Computed values

We ran r²SCAN+rVV10 on B replacing Ga in scandium gallium aluminum nitride Sc2GaAlN4 [No. 6] (sublattice concentration 1/4) and found that its theoretical maximum bandgap in the neighbourhood of the Fermi energy is 2.710 eV and its theoretical occupied-unoccupied gap is 2.710 eV.

We ran HSE06 on Hg replacing In in In2Ag2SeTe3 [No. 5] (sublattice concentration 1/8) and found that its theoretical maximum bandgap in the neighbourhood of the Fermi energy is 0.864 eV and its theoretical occupied-unoccupied gap is 0.000 eV.

We ran HSE06 on Ag substituting for Cu in Cu2Al2Se3Te [C2] (25% Ag) and found that its theoretical maximum bandgap in the neighbourhood of the Fermi energy is 2.079 eV and its theoretical occupied-unoccupied gap is 2.079 eV.

We ran PBEsol on a neutral Ga vacancy (site 4 of 5) in Ga5AlAs3Sb3 [Cm] (36-atom cell) and found that its theoretical maximum bandgap in the neighbourhood of the Fermi energy is 0.210 eV and its theoretical occupied-unoccupied gap is 0.000 eV.

When BaHAt [No. 129] is calculated with r2SCAN, the theoretical maximum bandgap in the neighbourhood of the Fermi energy is 3.102 eV and the theoretical occupied-unoccupied gap is 3.102 eV.

When Pb replacing In (site 1 of 4) in Ga4In4Se7Te [No. 6] (Pb doping level: 25%) is calculated with HSE06+D3(BJ), the theoretical maximum bandgap in the neighbourhood of the Fermi energy is 0.399 eV and the theoretical occupied-unoccupied gap is 0.000 eV.

We ran r²SCAN+rVV10 on Fe replacing Ge in stannite CZGS [No. 121] (sublattice concentration 1/4) and found that its theoretical maximum bandgap in the neighbourhood of the Fermi energy is 0.207 eV and its theoretical occupied-unoccupied gap is 0.000 eV. Experimentally, undoped Cu2ZnGeS4 (stannite, I-42m) has a band gap of 2.25 eV (300 K, direct).

We ran HSE06 on a neutral Ga-site vacancy in gold gallium selenide AuGaSe2 [No. 9] (32-atom supercell) (remark: doubtful: the moment doesn't fit the electron count, so bands are partly filled on this k-mesh) and found that its theoretical maximum bandgap in the neighbourhood of the Fermi energy is 1.035 eV, its theoretical occupied-unoccupied gap is 0.000 eV, its total spin magnetic moment of the cell is 0.750 Bohr magnetons and its highest spin magnetic moment among all atomic sites is 0.257 Bohr magnetons.